Calculated properties

According to RPBE on rescaled PBEsol geometries, tungsten as a solute on the (111) face of iridium (Fm-3m) (W substituting for a surface-layer Ir atom at the foot of the close-packed B-type step (triangular microfacet) on unreconstructed vicinal (332), terrace width 12.5 Å, one W per 8.1 Å of step) has a W magnetic moment of 0.0 μ_B.